Simulation summary

Q: What does DFT (r2SCAN) give for a (103)-oriented TiTa<sub>2</sub>C<sub>3</sub> surface in Immm (TiTa<sub>2</sub>C<sub>3</sub> termination above TiTa<sub>2</sub>C<sub>3</sub>)?
A: The outer atoms move out from slab middle (C) is 0.03 Å, the outer atoms move out from slab middle (Ta) is -0.12 Å and the outer atoms move out from slab middle (Ti) is -0.11 Å.

Q: What does DFT (r2SCAN) give for the (101) surface of SrCa4O5 in C2/m (ending in SrCa4O5 over SrCa4O5)?
A: The outer atoms move out from slab middle (O) is -0.06 Å, the outer atoms move out from slab middle (Ca) is -0.06 Å and the outer atoms move out from slab middle (Sr) is 0.08 Å.

Task: estimate the DFT (r2SCAN) result for the (100) surface of LaIr2 in Fd-3m (ending in half a plane of La over 2 Ir).
Answer: outer atoms move out from slab middle (La) -0.20 Å

Q: What does r2SCAN+rVV10 give for a (110)-oriented Ba<sub>4</sub>P<sub>2</sub>O surface in Cmce (a half layer of O termination above P)?
A: The outer atoms move out from slab middle (O) is -0.42 Å.

Q: What does DFT (r2SCAN) give for a (001)-oriented AgPO<sub>3</sub> surface in P2<sub>1</sub>/c (Ag termination above O)?
A: The outer atoms move out from slab middle (Ag) is -0.59 Å.

Task: estimate the DFT (r2SCAN) result for a (10-10)-oriented CaZn<sub>2</sub>F<sub>6</sub> surface in P-31m (a half layer of CaF<sub>2</sub> termination above Zn).
Answer: outer atoms move out from slab middle (F) -0.05 Å and outer atoms move out from slab middle (Ca) -0.58 Å

Q: What does DFT (r2SCAN) give for a (001)-oriented pre-perovskite PbTiO<sub>3</sub> surface (PbTiO<sub>3</sub> termination above PbTiO<sub>3</sub>)?
A: The outer atoms move out from slab middle (Pb) is -0.15 Å and the outer atoms move out from slab middle (Ti) is -0.13 Å.

Q: What does DFT (r2SCAN) give for a (001)-oriented Ba<sub>2</sub>YAlO<sub>5</sub> surface in P2<sub>1</sub>/c (O termination above O and Ba)?
A: The outer atoms move out from slab middle (O) is -0.37 Å.

Q: What does r2SCAN+rVV10 give for the (021) surface of CsAgBr2 in Cmcm (ending in Cs over Br)?
A: The outer atoms move out from slab middle (Cs) is -0.38 Å.

Task: estimate the DFT (r2SCAN) result for a (111)-oriented ScB<sub>4</sub> surface in P4/mbm (a half layer of Sc termination above 2 B).
Answer: outer atoms move out from slab middle (Sc) -0.47 Å

Task: estimate the DFT (r2SCAN) result for a (10-11)-oriented Ag<sub>6</sub>VF<sub>12</sub> surface in R-3 (AgF<sub>2</sub> termination above Ag).
Answer: outer atoms move out from slab middle (F) -0.15 Å and outer atoms move out from slab middle (Ag) -0.16 Å

Task: estimate the DFT (r2SCAN) result for a (011)-oriented Na<sub>4</sub>MoO<sub>2</sub>N<sub>2</sub> surface in P-1 (Na termination above Na and N).
Answer: outer atoms move out from slab middle (Na) -0.01 Å

Q: What does DFT (r2SCAN) give for a (102)-oriented Ba<sub>2</sub>Si<sub>3</sub>O<sub>8</sub> surface in P2<sub>1</sub>/c (Ba termination above O and O)?
A: The outer atoms move out from slab middle (Ba) is -0.45 Å.

Q: What does DFT (r2SCAN) give for a (010)-oriented Ba<sub>4</sub>Mg(CN<sub>2</sub>)<sub>4</sub>F<sub>2</sub> surface in P2<sub>1</sub>/c (a half layer of N termination above 2 Ba)?
A: The outer atoms move out from slab middle (N) is -0.43 Å.

Q: What does DFT (r2SCAN) give for a (10-11)-oriented Ti<sub>2</sub>(PO<sub>4</sub>)<sub>3</sub> surface in R-3c (O (out of TiO) termination above a half layer of O, P, O, O, Ti (out of TiO) and O)?
A: The outer atoms move out from slab middle (O) is -0.08 Å.

Q: What does r2SCAN+U give for the (010) surface of CrCl2 in Pnnm (ending in Cl over Cr)?
A: The outer atoms move out from slab middle (Cl) is 0.03 Å.

Task: estimate the DFT (r2SCAN) result for the (101) surface of TaW in Imma (ending in W over Ta).
Answer: outer atoms move out from slab middle (W) -0.20 Å

Q: What does DFT (r2SCAN) give for the (0001) surface of TiCrC2 in P63/mmc (ending in half a plane of Ti over C)?
A: The outer atoms move out from slab middle (Ti) is -0.27 Å.

Task: estimate the DFT (r2SCAN) result for a (010)-oriented Hf<sub>2</sub>ZrPtAu<sub>2</sub>Al<sub>3</sub> surface in Amm2 (Hf termination above Au).
Answer: outer atoms move out from slab middle (Hf) -0.23 Å

Task: estimate the r2SCAN+rVV10 result for the (110) surface of CaCl2 in P42/mnm (ending in Cl over Ca2Cl2).
Answer: outer atoms move out from slab middle (Cl) 0.02 Å

Task: estimate the DFT (r2SCAN) result for the (110) surface of PdIn in Pm-3m (ending in PdIn over PdIn).
Answer: outer atoms move out from slab middle (In) 0.15 Å and outer atoms move out from slab middle (Pd) -0.11 Å

Q: What does DFT (r2SCAN) give for the (110) surface of chalcopyrite InGaP2 in I-42d (ending in P over InGa)?
A: The outer atoms move out from slab middle (P) is 0.20 Å.

Q: What does r2SCAN+rVV10 give for the (100) surface of Na4Ge2Se5 in P-1 (ending in half a plane of Na over Se and Na)?
A: The outer atoms move out from slab middle (Na) is -0.44 Å.

Task: estimate the DFT (r2SCAN) result for a (100)-oriented γ-Ca<sub>2</sub>SiO<sub>4</sub> surface in Pnma (Ca termination above 2 O).
Answer: outer atoms move out from slab middle (Ca) -0.34 Å

Q: What does DFT (r2SCAN) give for the (001) surface of Ba2Pd(PO4)2 in C2/m (ending in O over O and Ba)?
A: The outer atoms move out from slab middle (O) is -0.04 Å.

Task: estimate the DFT (r2SCAN) result for a (001)-oriented RbUO<sub>3</sub>Cl surface in P2<sub>1</sub>/m (Cl termination above RbO).
Answer: outer atoms move out from slab middle (Cl) -0.12 Å

Task: estimate the DFT (r2SCAN) result for a (201)-oriented cubic Y<sub>2</sub>O<sub>3</sub> surface in Ia-3 (O termination above Y, YO<sub>2</sub>, 2 O and O).
Answer: outer atoms move out from slab middle (O) -0.09 Å

Q: What does DFT (r2SCAN) give for a (010)-oriented triclinic BiNbO<sub>4</sub> surface (2 O termination above Bi)?
A: The outer atoms move out from slab middle (O) is -0.07 Å.

Task: estimate the DFT (r2SCAN) result for a (001)-oriented TiGeSi surface in Cmcm (a half layer of TiGeSi termination above TiGeSi).
Answer: outer atoms move out from slab middle (Ti) -0.17 Å, outer atoms move out from slab middle (Si) -0.13 Å and outer atoms move out from slab middle (Ge) 0.16 Å

Task: estimate the DFT (r2SCAN) result for the (10-11) surface of SrMo6S8 in R-3 (ending in half a plane of Sr over S).
Answer: outer atoms move out from slab middle (Sr) -0.58 Å

Task: estimate the r2SCAN+rVV10 result for a (001)-oriented C<sub>2</sub>H<sub>7</sub>GdO<sub>8</sub>S surface in P-1 (H termination above H).
Answer: outer atoms move out from slab middle (H) -0.29 Å

Task: estimate the r2SCAN+U result for a (110)-oriented AgCuCrF<sub>6</sub> surface in C2/c (Cu (out of CuCrF) termination above 2 F (out of 3 F), F (out of 3 F), CrF (out of CuCrF) and F).
Answer: outer atoms move out from slab middle (Cu) -0.37 Å